Simulation summary

With r²SCAN+rVV10, we obtain for Cd3Hg2CaF12 in Pmm2 a mass per unit volume of 6.97 g/cm^3, an energy relative to competing phases of 8 meV/atom and a cohesive energy per atom of 3.55 eV atom⁻¹. Calculations on Sc16CsN16 in Cmmm with DFT-r2SCAN yield a mass per unit volume of 3.96 g/cm^3, an energy relative to competing phases of 91 meV/atom, a cohesive energy per atom of 6.32 eV atom⁻¹ and a density of states at the Fermi level of 0.08 per eV per atom.